formula	symmetry	case	functional	linear-response Curie temperature T<sub>C</sub> [K]	observed
chromium vanadium oxide Cr<sub>2</sub>VO<sub>6</sub>	Pna2<sub>1</sub>, no. 33	transition: Curie	r2SCAN+U linear response, Monte Carlo	401	-
Sr2CrTcO6	I4/m	-	r2SCAN linear response, Monte Carlo	566	-
low-temperature phase manganese bismuthide	P6<sub>3</sub>/mmc, no. 194	transition: Curie	PBE linear response, Monte Carlo	697	Curie temperature = 355 °C (ferromagnetic-paramagnetic transition)
inverse spinel diiron nickel tetraoxide	Imma, no. 74	transition: Curie	r2SCAN linear response, Monte Carlo	874	NiFe2O4 (spinel, Fd-3m): Curie temperature = 858 K (inverse spinel)
Sr2CrRuO6	Cmc21	transition: Curie	r2SCAN linear response, Monte Carlo	640	-
lithium iron fluoride LiFeF<sub>4</sub>	P-1, no. 2	transition: Curie	r2SCAN linear response, Monte Carlo	266	-
inverse Heusler CoFe<sub>2</sub>Si	-	transition: Curie	PBE linear response, Monte Carlo	1017	-
manganese nickel arsenide MnNiAs	F-43m, no. 216	transition: Curie	PBE linear response, Monte Carlo	1073	-
As<sub>2</sub>BMn<sub>3</sub>Ru<sub>3</sub>	P-62m, no. 189	transition: Curie	PBE linear response, Monte Carlo	326	-
D019 Co<sub>3</sub>Pt	P6<sub>3</sub>/mmc, no. 194	transition: Curie	PBE linear response, Monte Carlo	1355	Curie temperature = 727 °C (hexagonal)
niobium vanadium oxide NbV<sub>2</sub>O<sub>6</sub>	P4<sub>2</sub>/mnm, no. 136	transition: Curie	PBE linear response, Monte Carlo	454	-
KFePtF6	F-43m	-	r2SCAN linear response, Monte Carlo	600	-
manganese cobalt antimonide Mn<sub>2</sub>Co<sub>5</sub>Sb	P4/mmm, no. 123	transition: Curie	PBE linear response, Monte Carlo	1048	-
cubic strontium cobaltate	-	transition: Curie	PBE linear response, Monte Carlo	582	Curie temperature = 280 K (cubic perovskite, polycrystal, electrochemical synthesis)
hcp cobalt metal	-	transition: Curie	PBE linear response, Monte Carlo	1513	Curie temperature = 1120 °C, or 1393 K (99% Co)
iron chloride Fe<sub>3</sub>Cl<sub>8</sub>	P1, no. 1	transition: Curie	r2SCAN linear response, Monte Carlo	131	-
TiMnFe2Co4	I4/mmm	transition: Curie	PBE linear response, Monte Carlo	1272	-
iron gold fluoride FeAuF<sub>6</sub>	R-3, no. 148	-	r2SCAN linear response, Monte Carlo	608	-
Cl<sub>4</sub>F<sub>2</sub>TcV	C2/m, no. 12	transition: Curie	r2SCAN linear response, Monte Carlo	264	-
manganese nickel hydride Mn<sub>2</sub>Ni<sub>6</sub>H	Fm-3m, no. 225	transition: Curie	PBE linear response, Monte Carlo	841	-
iron cobalt arsenide Fe<sub>3</sub>Co<sub>4</sub>As	Im-3m, no. 229	transition: Curie	PBE linear response, Monte Carlo	1395	-
nickel iron chromium oxide NiFeCrO<sub>4</sub>	Imma, no. 74	transition: Curie	r2SCAN linear response, Monte Carlo	525	NiFeCrO4 (spinel, Fd-3m): Curie temperature = 598 K (sample very weakly magnetic at room temperature)
strontium iron oxide Sr<sub>2</sub>FeO<sub>4</sub>	I4/mmm, no. 139	transition: Curie	PBE linear response, Monte Carlo	527	-
Mg-Mn-Hg compound MgMnHg<sub>2</sub>	Fm-3m, no. 225	transition: Curie	PBE linear response, Monte Carlo	277	-